Computed values

Calculations on the gas-phase protolysis Zr(NH2)2F2 + NH3 → Zr(NH2)3F + HF with ωB97X-D3(BJ) yield a Zr-N distance (new bond in the first product) of 2.04 Å, a Zr-N Mayer bond order (new bond in the first product) of 1.00, a Hirshfeld charge on the Zr in the first product of 0.83 e, a H-F distance (new bond in the second product) of 0.93 Å and a H-F Mayer bond order (new bond in the second product) of 0.97.